{"formula": "platinum dialuminide", "sg": "Fm-3m, no. 225", "case": "freestanding nanowire (growth direction [100], diameter 0.58 nm), 9-atom Al6Pt3 repeat unit, axial transport at 300 K", "xc": "r²SCAN", "remark": "not checked against measurements; gapped, so only thermal carriers conduct and the value is very unsure", "ballistic conductance [G₀]": 0.0010, "ballistic conductance per cross-sectional area [×10¹⁵ S/m²]": 0.0003, "ratio to the bulk's ballistic conductance per area": 0.0003, "ratio to the bulk's conductivity (at the same constant relaxation time)": 0.0001}